First-principles data

Within r2SCAN meta-GGA, CrIrNi2 [Pmm2] is found to have a (ρλ)_max (worst transport axis) of 16.3 ×10⁻¹⁶ Ω m². Within r2SCAN meta-GGA, Ge3IrSr [I4mm] is found to have a (ρλ)_max (worst transport axis) of 24.5 ×10⁻¹⁶ Ω m². Within r2SCAN meta-GGA, Ru4TaZr3 [Pmmm] is found to have a (ρλ)_max (worst transport axis) of 18.0 ×10⁻¹⁶ Ω m². Within r2SCAN meta-GGA, Rh4SnY3 [R-3m] is found to have a (ρλ)_max (worst transport axis) of 16.7 ×10⁻¹⁶ Ω m² and a spin polarization of the current of 26 %. MnPd4Zn5 [P4/mmm] was studied in r2SCAN meta-GGA, where its (ρλ)_max (worst transport axis) equals 24.5 ×10⁻¹⁶ Ω m². Within r2SCAN meta-GGA, AgGa2Nb [P4/mmm] is found to have a (ρλ)_max (worst transport axis) of 18.6 ×10⁻¹⁶ Ω m². Ca4Au3Ge [Pmm2] was studied in r2SCAN meta-GGA, where its (ρλ)_max (worst transport axis) equals 41.1 ×10⁻¹⁶ Ω m². La2Si [Pnma] was studied in r2SCAN meta-GGA, where its (ρλ)_max (worst transport axis) equals 59.3 ×10⁻¹⁶ Ω m² and its spin polarization of the current equals 20 %. Within r2SCAN meta-GGA, Ba2Sn2Zn [C2/m] is found to have a (ρλ)_max (worst transport axis) of 452 ×10⁻¹⁶ Ω m². Ru3SnTi2 [P4/mmm] was studied in r2SCAN meta-GGA, where its (ρλ)_max (worst transport axis) equals 204 ×10⁻¹⁶ Ω m². AgNiO4Pd [Imma] was studied in r2SCAN+U, where its (ρλ)_max (worst transport axis) equals 154 ×10⁻¹⁶ Ω m² and its spin polarization of the current equals 100 %. Ca3InPt8 [R3m] was studied in r2SCAN meta-GGA, where its (ρλ)_max (worst transport axis) equals 21.7 ×10⁻¹⁶ Ω m². Sc4MgC2S [P-6m2] was studied in r2SCAN meta-GGA, where its (ρλ)_max (worst transport axis) equals 389 ×10⁻¹⁶ Ω m² and its spin polarization of the current equals -27 %. N4Nb2Y [Cmcm] was studied in r2SCAN meta-GGA, where its (ρλ)_max (worst transport axis) equals 99.0 ×10⁻¹⁶ Ω m². Within r2SCAN meta-GGA, Au4Mg4Pd5 [I4/m] is found to have a (ρλ)_max (worst transport axis) of 14.7 ×10⁻¹⁶ Ω m². monoclinic TaTe2 [C2/m] was studied in r2SCAN+rVV10, where its (ρλ)_max (worst transport axis) equals 89.1 ×10⁻¹⁶ Ω m². Pt3Zn5 [Cmmm] was studied in r2SCAN meta-GGA, where its (ρλ)_max (worst transport axis) equals 19.0 ×10⁻¹⁶ Ω m². Within r2SCAN meta-GGA, Ag4Sn [I4/m] is found to have a (ρλ)_max (worst transport axis) of 13.9 ×10⁻¹⁶ Ω m². Within r2SCAN meta-GGA, Pd2Pt3Sr [P6/mmm] is found to have a (ρλ)_max (worst transport axis) of 14.9 ×10⁻¹⁶ Ω m². Within r2SCAN meta-GGA, Ga2TeY2 [R-3m] is found to have a (ρλ)_max (worst transport axis) of 52.1 ×10⁻¹⁶ Ω m². La8As3NS3 [R-3m] was studied in r2SCAN+rVV10, where its (ρλ)_max (worst transport axis) equals 41.4 ×10⁻¹⁶ Ω m² and its spin polarization of the current equals -12 %. Within r2SCAN meta-GGA, AuPrSn [P6_3/mmc] is found to have a (ρλ)_max (worst transport axis) of 86.1 ×10⁻¹⁶ Ω m². Within r2SCAN meta-GGA, WMoMn2P4 [P-6m2] is found to have a (ρλ)_max (worst transport axis) of 25.8 ×10⁻¹⁶ Ω m². Within r2SCAN meta-GGA, TaNb2In [Cmmm] is found to have a (ρλ)_max (worst transport axis) of 15.8 ×10⁻¹⁶ Ω m².